Simulation summary

formula & space group & system & theory & remark & result \\
\hline
Ba3 Ca2 Nb4 O15 & P3m1, trigonal & - & DFT-HSE06 & - & energy of formation -3.03 eV/atom \\
Cu2 Pd7 Sr3 & R$\bar{3}$m, rhombohedral & under 2.5 GPa pressure & DFT-HSE06 & - & density of states within about 0.4 eV of the Fermi level 0.212 states/eV per atom \\
NaCl-type CdSe & - & -0.75% [001] uniaxial strain & AM05 & - & density of states within about 0.2 eV of the Fermi level 0.309 states/eV per atom; mean Fermi velocity 4.108 10⁵ m/s; energy relative to the unstrained cell 0.420 meV/atom; uniaxial stress, positive in tension -0.711 GPa \\
Ca1 Mg1 & Pm$\bar{3}$m, cubic & - & HSE12+SOC & doubtful & mean Fermi velocity 7.696 10⁵ m/s; Poisson's ratio (Hill average) 0.253 \\
Cr1 Ir3 & Pm$\bar{3}$m, cubic & uniaxially strained by +1.5% along [111], zero transverse strain & r2SCAN+SOC & - & net moment 0.35 μB/atom \\
Co1 Cu3 Pt2 & Pmmm, orthorhombic & under biaxial strain of +1.5% in the (001) plane & PET-OMat-S (machine-learned potential) & - & volume 13.3 Å³/atom \\
La1 Rh1 Zn1 & P$\bar{6}$2m, hexagonal & - & DFT-r2SCAN & - & density 8.223 g/cm³; mean distance to the nearest neighbour 2.804 Å; lattice constant a 7.270 Å; lattice constant c 4.066 Å; mean distance from the Rh site to its first shell of neighbours 2.869 Å \\
La2 P2 Pd1 & P6$_3$/mmc, hexagonal & under 1.5 GPa pressure & TASK & - & density of states within about 0.2 eV of the Fermi level 0.163 states/eV per atom \\
Re1 Se3 Te1 V1 & Pm, monoclinic & under biaxial strain of -1% in the (001) plane & PBEsol+DMFT & - & largest lasting moment of a d shell in the paramagnet 0.149 μB; largest instantaneous moment of a d shell 1.792 μB; mass enhancement of the quasiparticles 1.116 \\
beta-Co$_2$P$_2$O$_7$ & - & 120-degree spiral spin configuration & DFT-PBEsol & - & mean distance to the nearest neighbour 1.622 Å \\
Ge14 Pb1 Si1 & P3m1, trigonal & under 2 GPa pressure & DFT-r2SCAN & - & density of states within about 0.4 eV of the Fermi level 0.099 states/eV per atom \\
Au1 Ni2 S4 V1 & P$\bar{4}$2m, tetragonal & - & DFT-r2SCAN & - & volume 20.1 Å³/atom \\